compound	space group	case	method	remark	result
MnOF2	P21/c	-	r²SCAN+U	-	magnetization M 0.00 μB/atom
karrooite (magnesium dititanate)	-	O(i)	r²SCAN with HSE06 band edges	further charges may be stable	classical ΔE_b for nonradiative electron capture at charge +1 0.43 eV
orthorhombic Cs3CoO2	Pnma	-	r²SCAN+rVV10	-	Cs 5p orbital occupancy per atom 5.9; VBM-referenced center of mass of the occupied Cs 5p partial DOS -9.91 eV; Co 3d orbital occupancy per atom 7.5; VBM-referenced center of mass of the occupied Co 3d partial DOS -1.69 eV; O 2p orbital occupancy per atom 5.3; VBM-referenced center of mass of the occupied O 2p partial DOS -3.25 eV
tetragonal CsAuS2	P4/mbm	-	r²SCAN+rVV10	-	principal component of the electric field gradient at the gold site 21.5 ×10²¹ V/m²; η_Q(Au) 0.61